{"formula": "one potassium atom on an unsupported 1T-HfS2 monolayer with two sulfur vacancies, one on each side, at the closest possible distance", "xc": "r2SCAN+rVV10", "remark": "this method missed its lab check", "binding energy at the most stable site, relative to the free atom (positive = bound) [eV]": 2.58, "ETS (through-sheet penetration, free atom = 0) [eV]": 0.40, "E_f at the lowest-energy site (μ_K = bulk K) [eV]": -1.66, "relative energy of the pass-through transition state (zero: K atom in its bulk) [eV]": 1.32, "energy of the most strongly bound site measured from the adatom state on the pristine sheet [eV]": 0.22, "energy of the penetration transition state referenced to the adatom on the pristine sheet [eV]": 3.20}
{"formula": "one Au atom on free-standing monolayer h-BN with a divacancy", "xc": "HSE06+rVV10 on r2SCAN+rVV10 geometries", "remark": "the same calculation in r2SCAN+rVV10 missed its lab check", "binding energy at the most stable site, relative to the free atom (positive = bound) [eV]": 5.79, "ETS (through-sheet penetration, free atom = 0) [eV]": -5.69, "energy of the most strongly bound site measured from the adatom state on the pristine sheet [eV]": -5.47, "energy of the penetration transition state referenced to the adatom on the pristine sheet [eV]": -5.37}
{"formula": "single Al atom on free-standing 1L 1H-MoS2 with one S vacancy in the upper face at ε = +6% (biaxial tension)", "xc": "HSE06+rVV10 on r2SCAN+rVV10 geometries", "remark": "the same calculation in r2SCAN+rVV10 missed its lab check", "binding energy at the most stable site, relative to the free atom (positive = bound) [eV]": 4.06, "ETS (through-sheet penetration, free atom = 0) [eV]": -2.59, "energy of the most strongly bound site measured from the adatom state on the pristine sheet [eV]": -1.31, "energy of the penetration transition state referenced to the adatom on the pristine sheet [eV]": 0.16}
{"formula": "one vanadium atom on free-standing graphene with a double vacancy whose 4 edge atoms are replaced by nitrogen", "xc": "HSE06+rVV10 on r2SCAN+rVV10 geometries", "remark": "the same calculation in r2SCAN+rVV10 missed its lab check", "binding energy at the most stable site, relative to the free atom (positive = bound) [eV]": 7.71, "ETS (through-sheet penetration, free atom = 0) [eV]": -7.68, "energy of the most strongly bound site measured from the adatom state on the pristine sheet [eV]": -6.96, "energy of the penetration transition state referenced to the adatom on the pristine sheet [eV]": -6.92}
{"formula": "copper", "sg": "Fm-3m", "case": "substitutional S-S pair on Cu sites, 108-site supercell, pair separation 4.45 Å, lattice-site separation 4.37 Å, 2 common host neighbors", "xc": "RPBE on rescaled r2SCAN geometries", "remark": "the same calculation in r2SCAN missed its lab check on indium's pairs in Cu and Ag; the interaction reaches far, so further shells and periodic images may matter", "binding energy (positive for attraction) [eV]": -0.058}
{"formula": "single Rh atom on free-standing 1L 1H-MoS2 with one S vacancy in the upper face at ε = +2% (biaxial tension)", "xc": "rev-vdW-DF2 on r2SCAN+rVV10 geometries", "remark": "the same calculation in r2SCAN+rVV10 missed its lab check", "binding energy at the most stable site, relative to the free atom (positive = bound) [eV]": 5.15, "ETS (through-sheet penetration, free atom = 0) [eV]": -1.57, "energy of the most strongly bound site measured from the adatom state on the pristine sheet [eV]": -1.76, "energy of the penetration transition state referenced to the adatom on the pristine sheet [eV]": 1.82}
{"formula": "Mn atom adsorbed on divacancy-defective free-standing graphene", "xc": "r2SCAN+rVV10", "remark": "this method missed its lab check", "binding energy at the most stable site, relative to the free atom (positive = bound) [eV]": 5.24, "ETS (through-sheet penetration, free atom = 0) [eV]": -4.98, "E_f at the lowest-energy site (μ_Mn = bulk Mn) [eV]": -1.79, "relative energy of the pass-through transition state (zero: Mn atom in its bulk) [eV]": -1.53, "energy of the most strongly bound site measured from the adatom state on the pristine sheet [eV]": -4.83, "energy of the penetration transition state referenced to the adatom on the pristine sheet [eV]": -4.57}
{"formula": "one Sn atom on a freestanding ML h-BN membrane with a tetra-vacancy (B site and its three nearest-neighbour sites empty)", "xc": "HSE06+rVV10 on r2SCAN+rVV10 geometries", "remark": "the same calculation in r2SCAN+rVV10 missed its lab check", "binding energy at the most stable site, relative to the free atom (positive = bound) [eV]": 1.45, "ETS (through-sheet penetration, free atom = 0) [eV]": 0.24, "energy of the most strongly bound site measured from the adatom state on the pristine sheet [eV]": -0.91, "energy of the penetration transition state referenced to the adatom on the pristine sheet [eV]": 0.78}
{"formula": "single fluorine atom on a pristine suspended single-layer 1H-WS2 membrane", "xc": "HSE06-D3(BJ) on r2SCAN+rVV10 geometries", "remark": "barely checked against measurements", "adsorption energy at the most favorable site (isolated-atom reference, positive if exothermic) [eV]": 1.04, "energy relative to ½ F2 (at its deepest site) [eV]": -0.28}
{"formula": "Ir adatom on free-standing 1H-MoS2 monolayer with a θ = 21.8° 5-7 tilt GB featuring Mo-Mo bonds", "xc": "HSE06+rVV10 on r2SCAN+rVV10 geometries", "remark": "the same calculation in r2SCAN+rVV10 missed its lab check", "binding energy at the most stable site, relative to the free atom (positive = bound) [eV]": 6.59, "ETS (through-sheet penetration, free atom = 0) [eV]": -5.46, "energy of the most strongly bound site measured from the adatom state on the pristine sheet [eV]": -3.56, "energy of the penetration transition state referenced to the adatom on the pristine sheet [eV]": -2.43}
{"formula": "one Rh atom on free-standing pristine monolayer 1T-PtSe2", "xc": "RPBE on r2SCAN+rVV10 geometries", "remark": "the same calculation in r2SCAN+rVV10 missed its lab check; may not be converged", "binding energy at the most stable site, relative to the free atom (positive = bound) [eV]": 2.81, "ETS (through-sheet penetration, free atom = 0) [eV]": -1.19}
{"formula": "one Mg atom on free-standing monolayer 1T-ZrS2 with one S vacancy in the upper face", "xc": "RPBE on r2SCAN+rVV10 geometries", "remark": "the same calculation in r2SCAN+rVV10 missed its lab check; a site away from the opening is lower", "binding energy at the most stable site, relative to the free atom (positive = bound) [eV]": 1.15, "energy of the most strongly bound site measured from the adatom state on the pristine sheet [eV]": 0.31}
{"formula": "one W atom on free-standing monolayer 1H-WSe2 with a vacancy of one W and all its six Se neighbours", "xc": "RPBE on r2SCAN+rVV10 geometries", "remark": "the same calculation in r2SCAN+rVV10 missed its lab check; the empty opening is metastable", "binding energy at the most stable site, relative to the free atom (positive = bound) [eV]": 8.37, "ETS (through-sheet penetration, free atom = 0) [eV]": -7.41, "energy of the most strongly bound site measured from the adatom state on the pristine sheet [eV]": -7.78, "energy of the penetration transition state referenced to the adatom on the pristine sheet [eV]": -6.82}
{"formula": "one Bi atom on suspended single-layer 1H-MoSe2 with a vacancy cluster of one Mo plus three nearest-neighbour Se atoms, cut from the top face", "xc": "rev-vdW-DF2 on r2SCAN+rVV10 geometries", "remark": "the same calculation in r2SCAN+rVV10 missed its lab check", "binding energy at the most stable site, relative to the free atom (positive = bound) [eV]": 2.76, "ETS (through-sheet penetration, free atom = 0) [eV]": -1.44, "energy of the most strongly bound site measured from the adatom state on the pristine sheet [eV]": -2.37, "energy of the penetration transition state referenced to the adatom on the pristine sheet [eV]": -1.05}
{"formula": "single Pt atom on freestanding 1T-ZrS2 monolayer with one S vacancy in the top S layer", "xc": "RPBE on r2SCAN+rVV10 geometries", "remark": "the same calculation in r2SCAN+rVV10 missed its lab check", "binding energy at the most stable site, relative to the free atom (positive = bound) [eV]": 5.50, "ETS (through-sheet penetration, free atom = 0) [eV]": -2.90, "energy of the most strongly bound site measured from the adatom state on the pristine sheet [eV]": -1.54, "energy of the penetration transition state referenced to the adatom on the pristine sheet [eV]": 1.06}
{"formula": "one Ni atom on free-standing pristine monolayer 1H-WSe2", "xc": "RPBE on r2SCAN+rVV10 geometries", "remark": "the same calculation in r2SCAN+rVV10 missed its lab check", "binding energy at the most stable site, relative to the free atom (positive = bound) [eV]": 2.01, "ETS (through-sheet penetration, free atom = 0) [eV]": -0.25}
{"formula": "aluminum", "sg": "Fm-3m", "case": "B-O interstitial pair, supercell of 108 sites, d(B–O) = 2.62 Å, no host neighbors in common, CN(B–Al) = 4, CN(O–Al) = 4", "xc": "PBEsol on rescaled r2SCAN geometries", "remark": "not checked against measurements; takes r2SCAN's k-mesh correction, which is too large for this functional", "binding energy (positive for attraction) [eV]": -0.516}
{"formula": "single Ir atom on unsupported pristine single-layer graphene at 6% equibiaxial tensile strain", "xc": "rev-vdW-DF2 on r2SCAN+rVV10 geometries", "remark": "the same calculation in r2SCAN+rVV10 missed its lab check", "binding energy at the most stable site, relative to the free atom (positive = bound) [eV]": 2.04, "ETS (through-sheet penetration, free atom = 0) [eV]": 0.46}
{"formula": "Pt adatom on free-standing 1H-MoS2 monolayer with a θ = 21.8° 5-7 tilt GB featuring Mo-Mo bonds", "xc": "HSE06+rVV10 on r2SCAN+rVV10 geometries", "remark": "the same calculation in r2SCAN+rVV10 missed its lab check", "binding energy at the most stable site, relative to the free atom (positive = bound) [eV]": 5.28, "ETS (through-sheet penetration, free atom = 0) [eV]": -3.91, "energy of the most strongly bound site measured from the adatom state on the pristine sheet [eV]": -2.39, "energy of the penetration transition state referenced to the adatom on the pristine sheet [eV]": -1.03}
{"formula": "single Ir atom on freestanding monolayer 1H-MoSe2 with one Mo and its six coordinating Se atoms removed", "xc": "r2SCAN+rVV10", "remark": "this method missed its lab check; includes a lasting relaxation of the sheet; the empty opening is metastable", "binding energy at the most stable site, relative to the free atom (positive = bound) [eV]": 8.55, "E_f at the lowest-energy site (μ_Ir = bulk Ir) [eV]": -0.97, "energy of the most strongly bound site measured from the adatom state on the pristine sheet [eV]": -5.65}
{"formula": "one Ir atom on defect-free freestanding single-layer GaS", "xc": "HSE06+rVV10 on r2SCAN+rVV10 geometries", "remark": "the same calculation in r2SCAN+rVV10 missed its lab check", "binding energy at the most stable site, relative to the free atom (positive = bound) [eV]": 5.52, "ETS (through-sheet penetration, free atom = 0) [eV]": -2.76}
{"formula": "one Y atom adsorbed on free-standing monolayer graphene with a pentagon-heptagon grain boundary of tilt angle 21.8°", "xc": "HSE06+rVV10 on r2SCAN+rVV10 geometries", "remark": "the same calculation in r2SCAN+rVV10 missed its lab check", "binding energy at the most stable site, relative to the free atom (positive = bound) [eV]": 2.97, "ETS (through-sheet penetration, free atom = 0) [eV]": 4.24, "energy of the most strongly bound site measured from the adatom state on the pristine sheet [eV]": -1.28, "energy of the penetration transition state referenced to the adatom on the pristine sheet [eV]": 5.94}
{"formula": "one Au atom on free-standing graphene with a divacancy rebuilt as three pentagons and three heptagons", "xc": "r2SCAN+rVV10", "remark": "this method missed its lab check", "binding energy at the most stable site, relative to the free atom (positive = bound) [eV]": 1.38, "ETS (through-sheet penetration, free atom = 0) [eV]": 3.36, "E_f at the lowest-energy site (μ_Au = bulk Au) [eV]": 2.43, "relative energy of the pass-through transition state (zero: Au atom in its bulk) [eV]": 7.17, "energy of the most strongly bound site measured from the adatom state on the pristine sheet [eV]": -0.88, "energy of the penetration transition state referenced to the adatom on the pristine sheet [eV]": 3.86}
{"formula": "lone zirconium adatom on suspended monolayer graphene with a single C vacancy whose 3 bordering atoms are all nitrogen substitutionals", "xc": "RPBE on r2SCAN+rVV10 geometries", "remark": "the same calculation in r2SCAN+rVV10 missed its lab check", "binding energy at the most stable site, relative to the free atom (positive = bound) [eV]": 5.63, "ETS (through-sheet penetration, free atom = 0) [eV]": -3.92, "energy of the most strongly bound site measured from the adatom state on the pristine sheet [eV]": -4.24, "energy of the penetration transition state referenced to the adatom on the pristine sheet [eV]": -2.53}
{"formula": "one Zn atom on free-standing monolayer 1H-WSe2 with two neighbouring empty Se columns", "xc": "RPBE on r2SCAN+rVV10 geometries", "remark": "the same calculation in r2SCAN+rVV10 missed its lab check", "binding energy at the most stable site, relative to the free atom (positive = bound) [eV]": 0.15, "ETS (through-sheet penetration, free atom = 0) [eV]": 1.12, "energy of the most strongly bound site measured from the adatom state on the pristine sheet [eV]": -0.28, "energy of the penetration transition state referenced to the adatom on the pristine sheet [eV]": 0.99}
{"formula": "one iridium atom on an unsupported 1T-SnS2 monolayer with two sulfur vacancies, one on each side, at the closest possible distance", "xc": "r2SCAN+rVV10", "remark": "this method missed its lab check", "binding energy at the most stable site, relative to the free atom (positive = bound) [eV]": 7.25, "ETS (through-sheet penetration, free atom = 0) [eV]": -4.95, "E_f at the lowest-energy site (μ_Ir = bulk Ir) [eV]": 0.33, "relative energy of the pass-through transition state (zero: Ir atom in its bulk) [eV]": 2.64, "energy of the most strongly bound site measured from the adatom state on the pristine sheet [eV]": -1.58, "energy of the penetration transition state referenced to the adatom on the pristine sheet [eV]": 0.72}
{"formula": "one Hf atom on free-standing nanoporous graphene with a H-terminated one-ring pore (6 C atoms removed, 6 rim atoms each bonded to one H)", "xc": "r2SCAN+rVV10", "remark": "this method missed its lab check; a lower state that displaces an atom of the sheet isn't counted", "binding energy at the most stable site, relative to the free atom (positive = bound) [eV]": 2.24, "E_f at the lowest-energy site (μ_Hf = bulk Hf) [eV]": 4.45, "energy of the most strongly bound site measured from the adatom state on the pristine sheet [eV]": -0.60}
{"formula": "individual K atom on a free-standing 1H-MoS2 membrane with a single-atom Mo vacancy", "xc": "r2SCAN+rVV10", "remark": "this method missed its lab check", "binding energy at the most stable site, relative to the free atom (positive = bound) [eV]": 3.59, "ETS (through-sheet penetration, free atom = 0) [eV]": -0.83, "E_f at the lowest-energy site (μ_K = bulk K) [eV]": -2.67, "relative energy of the pass-through transition state (zero: K atom in its bulk) [eV]": 0.09, "energy of the most strongly bound site measured from the adatom state on the pristine sheet [eV]": -1.65, "energy of the penetration transition state referenced to the adatom on the pristine sheet [eV]": 1.11}
{"formula": "one Y adatom on free-standing monolayer 1H-MoS2 with three vacant S columns around one ring", "xc": "HSE06+rVV10 on r2SCAN+rVV10 geometries", "remark": "the same calculation in r2SCAN+rVV10 missed its lab check", "binding energy at the most stable site, relative to the free atom (positive = bound) [eV]": 6.79, "ETS (through-sheet penetration, free atom = 0) [eV]": -3.86, "energy of the most strongly bound site measured from the adatom state on the pristine sheet [eV]": -4.20, "energy of the penetration transition state referenced to the adatom on the pristine sheet [eV]": -1.28}
{"formula": "one Li atom on free-standing pristine monolayer h-BN, at 4% biaxial tension", "xc": "rev-vdW-DF2 on r2SCAN+rVV10 geometries", "remark": "the same calculation in r2SCAN+rVV10 missed its lab check", "binding energy at the most stable site, relative to the free atom (positive = bound) [eV]": 0.18, "ETS (through-sheet penetration, free atom = 0) [eV]": 5.05}
{"formula": "one Cr atom on a freestanding ML h-BN membrane with a tetra-vacancy (N site and its three nearest-neighbour sites empty)", "xc": "r2SCAN+rVV10", "remark": "this method missed its lab check", "binding energy at the most stable site, relative to the free atom (positive = bound) [eV]": 8.09, "E_f at the lowest-energy site (μ_Cr = bulk Cr) [eV]": -4.34, "energy of the most strongly bound site measured from the adatom state on the pristine sheet [eV]": -7.83}
{"formula": "one tungsten atom on an unsupported 1T-PtSe2 monolayer with two selenium vacancies, one on each side, at the closest possible distance", "xc": "r2SCAN+rVV10", "remark": "this method missed its lab check; a lower state that displaces an atom of the sheet isn't counted", "binding energy at the most stable site, relative to the free atom (positive = bound) [eV]": 6.24, "E_f at the lowest-energy site (μ_W = bulk W) [eV]": 2.12}